At the DFT-r2SCAN level, Zn substituting for Ge in L12 Fe3Ge (25% Zn-doped) shows a lattice parameter along the a axis of 3.647 Å, a mean distance between the dopant and its 12 nearest neighbours of 2.569 Å and a change in cell volume per atom of -1.527 %.